Simulation summary

At the r2SCAN+rVV10 level, Ba2GaTiS5 (space group #36) shows a Pugh's ratio B/G of 1.79, a P-wave velocity VP of 4.56 km/s, a transverse acoustic velocity of 2.58 km/s, a Debye velocity of 2.87 km/s, a Debye temperature of 295 K and a κ_min of 0.65 W/m-K. At the r2SCAN+rVV10 level, Sr5Al2As6 (space group #55) shows a Pugh's ratio B/G of 1.42, a P-wave velocity VP of 4.66 km/s, a transverse acoustic velocity of 2.81 km/s, a Debye velocity of 3.11 km/s, a Debye temperature of 309 K and a κ_min of 0.64 W/m-K. According to r²SCAN, VCrRuAl (space group #216) (remark: metallic, and in good metals electrons carry most of the heat) has a Pugh's ratio B/G of 1.62, a P-wave velocity VP of 6.88 km/s, a transverse acoustic velocity of 4.01 km/s, a Debye velocity of 4.44 km/s, a Debye temperature of 556 K and a κ_min of 1.5 W/m-K. According to r²SCAN, Mg2ScNb3N6 (space group #12) (remark: metallic, and in good metals electrons carry most of the heat) has a Pugh's ratio B/G of 1.65, a P-wave velocity VP of 8.48 km/s, a transverse acoustic velocity of 4.91 km/s, a Debye velocity of 5.45 km/s, a Debye temperature of 739 K and a κ_min of 2.1 W/m-K.